Computed values

With r2SCAN, we obtain for Na9ScMo6O24 [R-3] a compression modulus of 32 GPa.

Calculations on RuSb2O6 [P42/mnm] with r2SCAN yield a compression modulus of 191 GPa.

Calculations on cubic Mn3Ta [Fm-3m] with r2SCAN yield a compression modulus of 106 GPa.

Calculations on cubic Zr3GeO8 [P-43m] with r2SCAN yield a compression modulus of 237 GPa.

With r2SCAN+U, we obtain for columbite-type Nb2NiO6 a compression modulus of 166 GPa.

Calculations on cubic PdAsSe [P213] with r2SCAN+rVV10 yield a compression modulus of 110 GPa.

With r2SCAN, we obtain for orthorhombic TlBe2Zr2 [Cmmm] a compression modulus of 106 GPa.

With r2SCAN, we obtain for monoclinic Zr4CN [C2/m] a compression modulus of 136 GPa.

Calculations on triclinic PbIn5Sb3Te [P1] with r2SCAN+rVV10 yield a compression modulus of 41 GPa.

Calculations on orthorhombic CrZnO4 [Cmcm] with r2SCAN yield a compression modulus of 80 GPa.

Calculations on rhombohedral CeLaN2 [R-3m] with r2SCAN yield a compression modulus of 120 GPa.

Calculations on rhombohedral Y2SiI2 [R-3m] with r2SCAN+D4 yield a compression modulus of 24 GPa.